With GGA-PBEsol, we obtain for a calcium-on-yttrium substitution (Ca_Y) in M'-TaYO4 (sublattice concentration 1/4) a substitution energy of 4.14 eV.
With GGA-PBEsol, we obtain for Ge substituting for Ga in LaRu2Ga3 (space group P6/mmm) (1 in 18) a substitution energy of 0.07 eV.
Calculations on an aluminum-on-germanium substitution (Al_Ge) in CdGePAs (space group C2) (sublattice concentration 1/10) with GGA-PBEsol (remark: doubtful) yield a substitution energy of -0.38 eV.
With r2SCAN+rVV10, we obtain for Ag substituting for Cu in TiCu2Al (space group Fm-3m) (1 in 16) a substitution energy of 0.79 eV.
Calculations on an aluminum-on-zinc substitution (Al_Zn) in SnZnRh4Sc2 (space group R-3m) (sublattice concentration 1/4) with HSE (remark: doubtful: it includes the strain energy of another functional's geometry) yield a substitution energy of -0.99 eV.
Calculations on a vanadium-on-tantalum substitution (next to 2 Mo, 2 Ta and 4 W) in Mo2W3Ta3 (space group Amm2) (sublattice concentration 1/12) with r2SCAN+SOC (remark: doubtful: it includes the strain energy of another functional's geometry) yield a substitution energy of 0.14 eV.
Calculations on a hafnium-on-zirconium substitution (Hf_Zr) (6-fold site) in WZrC2 (space group P3) (sublattice concentration 1/9) with GGA-PBEsol yield a substitution energy of -0.13 eV.
Calculations on Te substituting for S in Y4SnN2S (space group P-6m2) (1 in 4) with r²SCAN yield a substitution energy of 2.70 eV.
With AM05, we obtain for an aluminum-on-copper substitution (Al_Cu) in β-CuCNS (space group P6_3mc) (sublattice concentration 1/18) (remark: doubtful: it includes the strain energy of another functional's geometry) a substitution energy of 2.19 eV.
With MACE-MPA-0 (machine-learned potential), we obtain for a gallium-on-silicon substitution (Ga_Si) in PtCaSi (space group P2_13) (sublattice concentration 1/16) a substitution energy of 0.50 eV.
Calculations on an aluminum-on-gallium substitution (Al_Ga) (next to 3 As and 1 P) in ordered In0.625Ga0.375P0.125As0.875 (space group Pmm2) (sublattice concentration 1/6) with r²SCAN yield a substitution energy of -0.40 eV.
With SevenNet-l3i5 (machine-learned potential), we obtain for a zinc-on-tantalum substitution (Zn_Ta) (site 2 of 2) in 4Hb-TaS2 (sublattice concentration 1/12) (remark: doubtful: it includes the strain energy of another functional's geometry) a substitution energy of 2.70 eV.
With GGA-PBEsol, we obtain for a hydrogen-on-oxygen substitution (H_O) in In2SrO4 (space group Fd-3m) (sublattice concentration 1/16) a substitution energy of 4.34 eV.
With SevenNet-l3i5 (machine-learned potential), we obtain for a manganese-on-magnesium substitution (Mn_Mg) in Cu2Mg (space group P6_3/mmc) (sublattice concentration 1/12) a substitution energy of 0.92 eV.
Calculations on a hafnium-on-bismuth substitution (Hf_Bi) in BiSn2LiSe4 (space group P2/m) (sublattice concentration 1/4) with GGA-PBEsol yield a substitution energy of -1.76 eV.
Calculations on a phosphorus-on-silicon substitution (P_Si) in La4SiAs2Se (space group P2/m) (sublattice concentration 1/4) with SevenNet-l3i5 (machine-learned potential) yield a substitution energy of -2.29 eV.
With MACE-MPA-0 (machine-learned potential), we obtain for a scandium-on-hafnium substitution (Sc_Hf) in vacancy-ordered double perovskite HfRb2Cl6 (space group Fm-3m) (sublattice concentration 1/4) a substitution energy of 0.42 eV.
Calculations on Zn substituting for Sn in Sc4Au3Sn (space group R-3m) (1 in 4) with GGA-PBEsol yield a substitution energy of 0.36 eV.
Calculations on a gold-on-aluminum substitution (Au_Al) in cubic AlN (space group F-43m) (sublattice concentration 1/16) with MS-B86bl yield a substitution energy of 7.71 eV.
With HSE, we obtain for a hafnium-on-lanthanum substitution (Hf_La) in La2SrO4 (space group Fd-3m) (sublattice concentration 1/8) a substitution energy of 0.84 eV.
Calculations on a lead-on-europium substitution (Pb_Eu) in PdEuKO3 (space group C2/m) (sublattice concentration 1/6) with r²SCAN yield a substitution energy of 5.63 eV.
With GGA-PBEsol, we obtain for a chromium-on-copper substitution (Cr_Cu) in Ti2CuTe4 (space group I4_1/amd) (sublattice concentration 1/4) a substitution energy of 1.33 eV.
Calculations on Y substituting for In in In6GaN7 (space group R-3) (1 in 12) with HSE yield a substitution energy of -4.34 eV.
With GGA-PBEsol, we obtain for an indium-on-silicon substitution (In_Si) (site 1 of 5) in ordered Sn0.1875Si0.3125Ge0.5 (space group P3m1) (sublattice concentration 1/15) a substitution energy of 0.25 eV.